Computed values

Within LAK on r2SCAN geometries, an O atom (bonded to 3 Zn; 3.19 Å from the defect) at an O vacancy holding one H (charge -1; as H on metal; the missing O was bonded to 1 Ga and 3 Zn; nearest metals Zn at 1.9 Å, Zn at 2.0 Å, Ga at 2.1 Å, Zn at 2.7 Å and Ga at 2.8 Å) in a-InGaZnO (In:Ga:Zn = 1:3:6) (remark: such values missed their lab check; a learned potential made the glass; metals trap two of the electrons, and in HSE06 such forms are almost never as stable as charge +1) is found to have a quadrupole coupling C_Q of ¹⁷O of 3.11 MHz.
A Ga atom (bonded to 5 O; 3.31 Å from the defect) at interstitial H (charge -1; as a hydroxyl; nearest metals Zn at 2.7 Å, In at 2.7 Å, In at 3.1 Å, Zn at 3.2 Å and Ga at 3.3 Å) in a-InGaZnO (In:Ga:Zn = 1:4:1) was studied in r²SCAN (remark: such values missed their lab check; a learned potential made the glass; metals trap two of the electrons, and in HSE06 such forms are almost never as stable as charge +1), where its quadrupole coupling C_Q of ⁷¹Ga equals 9.5 MHz and its field-gradient asymmetry η equals 0.63.